Calculated properties

hexagonal BN, hydrogen interstitial defect adjacent to nitrogen on the boron site, experimental lattice constants, q = +1 / r²SCAN / Bader charge of N (one atom 3.0 Å from the defect's centre): -2.22 e
surface decomposition of CH₂CH* to C₂H₂* + H* on the Al termination of Ni₂Al₃(101̄1) / harmonic transition-state theory on r²SCAN+rVV10//rev-vdW-DF2 (remark: the same calculation in rev-vdW-DF2 missed its lab check on barriers) / log10 of the forward rate constant in s⁻¹ (200 °C): 6.6 / log10 of the forward rate constant in s⁻¹ (300 °C): 7.8 / log10 of the forward rate constant in s⁻¹ (400 °C): 8.6 / log10 of the backward rate constant in s⁻¹ (300 °C, per site at unit coverages): 4.3
Zr(0001) surface [P6₃/mmc], slab thickness 15.5 Å, relaxed 1×1 surface cell, interlayer spacing at the cut 2.58 Å / r²SCAN (remark: r2SCAN probably overstates the clean faces' magnetism) / work function: 3.96 eV; vs experiment: Zr (α, P63/mmc): work function = 4.05 eV
a-Al₂O₃/a-SiO₂ stack, Si atom (bonded to 4 O at 1.56 to 1.77 Å; 2.6 Å from the defect's centre; 3.9 Å into the amorphous SiO2 from the interface) at an O vacancy (charge +2; 4.8 Å into the amorphous SiO2 from the interface) in a stack / HSE06 ΔSCF (remark: atoms' shifts narrowly missed their lab check; one small model of the interface; atoms move off their sites; the frozen core made Si's shifts 12% too large in test molecules) / core-level Si 2p binding-energy shift (relative to the same atom without the defect): 1.82 eV
perovskite CaTiO3 with 2 Nd for Ca and 2 Al for Ti in 8 formula units, one quasi-random cell, stress-free, space group Pm / HSE06 on r²SCAN+rVV10 geometries (remark: not checked against measurements; 4f levels left out) / computed band gap: 3.75 eV
amorphous In-Ga-Zn oxide (In:Ga:Zn = 2:3:1), H atom (neighbours Ga at 1.61 Å (which has 3 O), In at 2.08 Å (5 O); nearest O at 2.65 and 2.67 Å) at an O vacancy with one H 3.3 Å away (charge 0; as H on metal; the missing O was bonded to 2 In, 1 Ga and 1 Zn; the metals nearest to the vacant site are In at 1.9 Å, In at 2.0 Å, In at 2.6 Å, In at 2.8 Å and Ga at 3.4 Å) / LAK on r²SCAN geometries (remark: not checked against measurements; a learned potential made the glass; this form is never the stable one in HSE06) / isotropic ¹H hyperfine coupling: 9.5 MHz / principal ¹H hyperfine value (smallest in size): 8.2 MHz / principal ¹H hyperfine value (middle in size): 8.7 MHz / principal ¹H hyperfine value (largest in size): 11.8 MHz
zinc-blende SiGe [F4̄3m], zinc interstitial defect, an ordered alloy, charge +1, spin 1/2, about Td symmetry, nucleus: Ge with 4 Si at 2.40 to 2.41 Å, 4.9 Å from the atom with the most spin, mean of 4 alike / PBEsol on HSE06 geometries (remark: another electronic state than HSE06's; not a gapped ground state in this method; the isotropic part lacks core polarization) / isotropic ⁷³Ge hyperfine coupling a: 0.13 MHz / axial ⁷³Ge hyperfine coupling b (A∥ = a + 2b): 0.00 MHz
the aqueous cleavage of the Si-O bond of Si(OSiH3)2(O⁻)-OSiH3 (a cluster model of SiO2 in an alkali) by F⁻, 3 further explicit waters, etchant at 1 mol/L, associative path / ωB97M-V/C-PCM//B3LYP-D4 (remark: this method missed its lab check; continuum solvation is poor at so high a charge) / Gibbs energy of the reactant complex relative to the separated reactants (25 °C): 20.4 kJ/mol / Gibbs energy of the first transition state relative to the separated reactants (Si-F forms, 25 °C): 60.8 kJ/mol / Gibbs energy of the intermediate relative to the separated reactants (adduct, 25 °C): 41.2 kJ/mol / Gibbs energy of the product complex relative to the separated reactants (25 °C): 38.4 kJ/mol
clean RuO₂(110) surface, etch step CF4(g) → CF3 (on 1 Ru) + F (on 1 Ru), where the CF3 is held only through its F, with no bond from its C to the surface (CF4 breaking its C-F bond), surface unit cell of 1.18 nm² / r²SCAN+rVV10 (remark: a far lower form of the product probably exists; r2SCAN+rVV10's magnetism here may be an artefact) / zero-point correction to the reaction energy (from the separated reactants to the product): -0.04 eV
a-In–Ga–Zn–O with cation ratio In:Ga:Zn = 1:3:2, In atom (with a share of the trapped electrons; neighbours O at 2.15, 2.20, 2.31 and 2.61 Å; nearest metal In at 2.87 Å; 5.34 Å from the defect) at interstitial H (charge -1; as a hydroxyl; nearest metals Ga at 2.4 Å, Zn at 2.5 Å, In at 2.6 Å, Zn at 2.8 Å and Zn at 2.8 Å) / LAK on r²SCAN geometries (remark: such values missed their lab check, which had only other elements; a learned potential made the glass; metals trap two of the electrons, and in HSE06 such forms are almost never as stable as charge +1) / quadrupole coupling C_Q of ¹¹⁵In: -417 MHz / field-gradient asymmetry η: 0.43
MoSi2 [I4/mmm], Rh on Mo's site, rich limits set by the pure elements or spontaneous vacancies, ignoring other compounds / RPBE on r²SCAN geometries (remark: not checked against measurements; may not be converged with the cell's size) / solution energy (Mo-rich, Rh from bulk Rh): 1.01 eV / solution energy (Si-rich, Rh from bulk Rh): -0.37 eV
gaseous Si(NMe2)(OEt), name: (dimethylamido)(ethoxo)silicon / binary-encounter-Bethe (BEB) theory on Hartree-Fock orbitals with an ωB97M-V threshold (remark: this method missed its lab check) / peak total electron-impact ionization cross section: 17.5 Å²
EtCp adsorbed on Si-terminated NiSi2(111) precovered with 15.6 Si per nm², 1.15 nm² surface supercell / RPBE//rev-vdW-DF2 (remark: the same calculation in rev-vdW-DF2 missed its lab check on clean surfaces) / formation energy (against CH4(g) and H2(g)): 7.68 eV
supported 4-atom In cluster on adsorbate-free C54-TiSi₂(001), unreacted adsorbed state / r²SCAN+rVV10 (remark: this method missed its lab check; the thin slab distorts; the surface is metastable, as it has a lower form) / energy of the heaped or upright form less the flat-lying form: 0.77 eV
non-crystalline In-Ga oxide of metal composition In:Ga = 1:1, Ga atom (bonded to 4 O at 1.82 to 1.94 Å), sample 8, generated by quenching, no defect introduced / LAK on r²SCAN geometries (remark: such values missed their lab check; a learned potential made the glass) / quadrupole coupling C_Q of ⁷¹Ga: -15.3 MHz
adsorbate-free amorphous HfO₂, recoil ejection of Hf from the surface, kick along the outward normal to the Hf atom, which has 5 Hf-O bonds to the surface and lies 1.85 Å below the highest atom, 1.19 nm² cell at 0 K, one trajectory after a recoil of 19.41 eV, the departing fragment being the kicked atoms with any ligands that hung on them, less any that have broken away / r²SCAN molecular dynamics (remark: may be off, as the trajectory didn't conserve energy well; a learned potential made the glass) / magnetic moment within the departing fragment's atomic spheres (at 13.03 fs): 0.00 μB / magnetic moment within the departing fragment's atomic spheres (at 23.82 fs): 0.00 μB / magnetic moment within the departing fragment's atomic spheres (at 38.51 fs): 0.00 μB / magnetic moment within the departing fragment's atomic spheres (at 54.97 fs): 0.00 μB / magnetic moment within the departing fragment's atomic spheres (at 72.49 fs): 0.00 μB / magnetic moment within the departing fragment's atomic spheres (at 98.27 fs): 0.00 μB
the aqueous cleavage of the Si-H bond of Si-H at a corner of a ten-atom cage cut from silicon and capped with H, as on a (111) face (a cluster model of silicon) by water (helped by NH3), 3 further explicit waters, etchant at 1 mol/L, associative path / r²SCAN-D4/SMD//B3LYP-D4 (remark: this method missed its lab check; the change with temperature is unreliable) / log10 of the Eyring rate per bond in s⁻¹ (80 °C, 1 mol/L of etchant): -4.2
Si vacancy with added 4 H near the interface of pseudomorphic Si0.75Ge0.25 on Si(001), Si side of interface 1, d = 3.4 Å / r²SCAN (remark: one site in one model; not checked against measurements) / binding energy (positive if bound) relative to 4 separate atoms of interstitial H 6.8 Å into the Si (Fermi level at mid-gap of Si0.75Ge0.25): 9.33 eV / binding energy (positive if bound) relative to 4 separate atoms of interstitial H 6.8 Å into the Si (Fermi level at the CBM of Si0.75Ge0.25): 7.86 eV
a single Sb adatom at a close-packed step of Ni(100) / transition-state theory on r²SCAN+rVV10 with RPBE's prefactor (remark: this method missed its lab check on barriers; the prefactor is assumed, and may be tenfold off) / rate per path of descending the step by exchange (25 °C): 5.7e-05 s⁻¹ / rate per path of descending the step by exchange (100 °C): 0.13 s⁻¹ / rate per path of descending the step by exchange (250 °C): 810 s⁻¹ / rate per path of descending the step by exchange (400 °C): 100000 s⁻¹
α-AlF3(01-12) at its fivefold site, ligand transfer F* + SiCl4 → Cl* + SiFCl3, which hands Cl to a top Al atom (originally bonded to 5 F; already with 1 Cl in place of as many F), 1.92 nm² cell / r²SCAN+rVV10 (remark: this method missed its lab check on barriers; other bonds change too; the barrier may be largely the molecule's release from another site) / activation barrier (from the adsorbed state): 0.50 eV / transition-state energy (relative to the separated reactants): -0.21 eV / reverse barrier (from the adsorbed products): 0.12 eV
bare tetragonal SrTiO3(001), SrO-ended, ordered monolayer of the alcohol C10H5F17O (R-OH → RO* + H*, R = 1H,1H,2H,2H-perfluorodecyl, H* on a surface anion), coverage 2.2 molecules nm⁻², 2 per surface cell / BEEF-vdW on rev-vdW-DF2 geometries (remark: this kind of calculation missed its lab check; such changes were mostly too negative) / change in work function on coating (the step in the vacuum level, with no band bending): 1.52 eV
B1 MgO, carbon atom occupying an oxygen lattice site, total magnetic moment 2 μB for q = 0 and 1 μB for q = -1 / HSE (remark: the carrier changes its orbital on the way; from an extrapolated curve; such barriers missed their lab check, and real ones can be far lower) / classical capture barrier from the configuration-coordinate curves (electron capture at charge 0): 0.53 eV / classical capture barrier from the configuration-coordinate curves (hole capture at charge -1): 1.41 eV
NH₂NH on Cp-precovered Ru(101̄5) (1.8 Cp/nm²), 1.69 nm² surface supercell / rev-vdW-DF2 (remark: this method missed its lab check on clean surfaces; the clean surface was searched harder than the layer; the clean surface's cell may differ in width) / change in adsorption energy from the clean surface (positive if weaker): 0.28 eV
Ta(CH₃O)₅(NH₂)* → Ta(CH₃O)₄(NH₂)* + CH₃O* on TaN(101̄1) (ε phase, N-term.) / harmonic transition-state theory on optB88-vdW//rev-vdW-DF2 (remark: the same calculation in rev-vdW-DF2 missed its lab check on barriers; a bond is so stretched that an adsorbate may be little more than its pieces; an earlier saddle may be higher; no saddle was found on the path) / log10 of the backward rate constant in s⁻¹ (300 °C, per site at unit coverages): -6.8